First-principles data

- interstitial O in amorphous In-Ga oxide (In:Ga = 1:5): HSE06 (relaxed in HSE06) (remark: a learned potential made the glass; not checked against measurements, and a related check on crystals missed) standard deviation over sites of the effective correlation energy U 0.33 eV